DFT results

With DFT-PBEsol, we obtain for Cr on the Ru site in RuAl₆ [#63] (1 out of 4) (remark: doubtful) a substitution energy of 1.4 eV.
With HSE12, we obtain for the (010) surface of AlCu [P21/m] (10.0 Å film) a calculated bandgap of 0.0 eV. In experiments on bulk AlCu (C2/m), the band gap is 0 eV (metallic, no gap).
Calculations on a neutral Sn antisite on the Ti site in SnTiF₆ [#15] (supercell of 48 atoms) with HSE12s yield a calculated widest DOS gap near the Fermi level EF of 4.226 eV and a calculated highest occupied to lowest unoccupied eigenvalue gap of 4.226 eV.
Calculations on a Cd₄ZnSeTe₄(112̄0) slab [#160] (6.7 Å thick) with DFT-r2SCAN yield a ⟨dNN⟩ of 2.685 Å, a film thickness (nucleus to nucleus) of 5.083 Å and a minimum atomic pair distance r_min of 2.585 Å.
Calculations on a (101) slab of Ag₆Al (around 9 Å thick, {771} surface in the parent cubic setting) with GAM (remark: doubtful) yield a density of states within about 0.2 eV of the Fermi energy of 0.306 states/eV per atom.
Calculations on Ag on the Zr site in ZrGeO₄ [#15] (1 out of 4) with DFT-PBEsol (remark: doubtful: it relaxed to a cell whose proportions differ from the given one's by over 8%) yield a cell spin magnetic moment of 1 μ_B and a maximum spin magnetic moment on a single atom of 0.294 μ_B.
With DFT-r2SCAN, we obtain for a Co₃Si(100) slab [#59] (5.9 Å thick) an E_vac − EF of 4.9 eV.
With DFT-PBEsol, we obtain for a (110) slab of Fe₄CoAl (roughly 8 Å in thickness, outermost Al sites occupied by Sn) a net spin moment of 1.8 μB per atom.
With HISS, we obtain for a (001) slab of SrPtIn (film thickness ~14 Å, plane indexed on the ordered lattice) a calculated bandgap of 0.0 eV.
With DFT-r2SCAN, we obtain for Ca3Y3P3Te2S [Cm] a hole conductivity effective mass (directional harmonic mean) of 0.434 m_0, a G_VRH of 42.29 GPa, a Young's modulus E in the Hill approximation of 103.1 GPa, an E_mix (ref. CaYPTe and CaYPS, both R3m) of 23.72 meV per atom, a VRH Poisson's ratio of 0.218 and a polycrystalline longitudinal elastic wave velocity vl of 5.374 km/s.
Calculations on Sr₂TiPtO₆ [#87] with DFT-HSE06 yield a calculated minimum direct band gap of 2.655 eV.
With r²SCAN+D3(BJ), we obtain for a two-dimensional (2D) nanosheet of SiP an IP of 6.1 eV.
Calculations on Te on the Bi site in Cs₂LiBi [#63] (1 out of 8) with DFT-PBEsol yield a substitution energy of -1.0 eV.
Calculations on a (110) slab of ZrTaC (thickness ≈ 9 Å, indices referred to the ordered cell, B substituted for the outermost C) with DFT-HSE06 yield a calculated bandgap of 0.0 eV.
With DFT-r2SCAN, we obtain for RuNiAl₁₂ [#38] a density of states within about 0.4 eV of the Fermi energy of 0.368 states/eV per atom.
Calculations on a neutral H interstitial defect in CaTl₂Br₄ [#2] (supercell of 35 atoms) with DFT-HSE06 yield a calculated widest DOS gap near the Fermi level EF of 3.734 eV, a calculated highest occupied to lowest unoccupied eigenvalue gap of 0.128 eV, a cell spin magnetic moment of 1 μ_B and a maximum spin magnetic moment on a single atom of 0.176 μ_B.
With PBEsol+DMFT, we obtain for WCo₂Al [#123] a calculated bandgap of 0.0 eV.
With DFT-HSE06, we obtain for GaSi₂GeC₃N [#6] an average distance between Si and its 4 nearest neighbours of 1.856 Å and an average distance between Ge and its 4 nearest neighbours of 1.960 Å.
With DFT-HSE06, we obtain for Au substituting for Ag in LaAg4Zn [F-43m] (1 in 16) a density of states within about 0.4 eV of the Fermi energy of 0.394 states/eV per atom.
Calculations on a SrRuGe₃(112̄0) slab [#194] (9.2 Å thick) with DFT-r2SCAN yield a surface energy γ of 1.0 J/m².
Calculations on Ti4Co7Ge6 [Im-3m] with WC yield a density of states within about 0.4 eV of the Fermi energy of 0.762 states/eV per atom.
Calculations on the (110) surface of V3Al [P4/mmm] (10.8 Å film) with DFT-HSE06 (remark: doubtful: it includes the strain energy of another functional's geometry) yield a surface energy γ of 2.6 J/m².
Calculations on Ga₇AlAsSb₇ [#160] with M11 yield a calculated widest DOS gap near the Fermi level EF of 3.812 eV and a calculated highest occupied to lowest unoccupied eigenvalue gap of 3.812 eV.
Calculations on a CdHg₂Zn₂Te₅(100) slab [#119] (8.9 Å thick) with DFT-HSE06 yield a calculated bandgap of 1.7 eV.
With DFT-r2SCAN, we obtain for a (101) slab of Sc₂O (roughly 12 Å in thickness, outermost Sc sites occupied by Lu) an E_vac − EF of 3.2 eV.
With DFT-r2SCAN, we obtain for Co₄Ni [#87] a net spin moment of 1.6 μB per atom.
Calculations on a two-dimensional (2D) nanosheet of ZrPtSe₂Te₂ [#8] (2-layer stack) with HSEsol yield a calculated minimum direct band gap of 0.855 eV.
With rSCAN, we obtain for Pb₃SeSTe [#15] (remark: doubtful: it includes the strain energy of another functional's geometry) an E_mix (ref. Pb₃S₂Te and Pb₃Se₂Te, both Immm) of 2.434 meV per atom.
With DFT-HSE06, we obtain for a neutral Mg-site vacancy in ordered CaMg₀.₅Zn₁.₅ [#194] (vs. pure elements, 36 atoms/cell) (remark: doubtful: it includes the strain energy of another functional's geometry) an E_f of 1.1 eV.
Calculations on Au₄In₅Sn₃ [#8] with DFT-PBEsol yield a density of states within about 0.4 eV of the Fermi energy of 0.347 states/eV per atom.
With DFT-r2SCAN, we obtain for an ordered Ga₀.₅Al₀.₅As(112̄0) slab [#164] (5.6 Å thick) (remark: doubtful: the cell's symmetry or starting geometry may have kept it from a lower structure) an E_vac − EF of 5.4 eV.
Calculations on RbLiSnF₆ [#149] with DFT-r2SCAN yield a volume per atom of 17 A^3/atom.